First-principles data

At the DFT-PBEsol level, Zr<sub>2</sub>Ni (I4/mcm) (under 3 GPa) shows a volumetric strain of -2.197 %.
At the DFT-PBEsol level, BeTe (F-43m) shows a calculated density of 5.138 g cm⁻³, a nearest-neighbor distance averaged over all atoms of 2.429 Å, a lattice constant a of 5.610 Å and an average distance from the Be site to its 4 nearest neighbors of 2.429 Å. Measurements on it find a density of 5.09 g/cm³ (zincblende, calculated density) and a = 5.622 Å.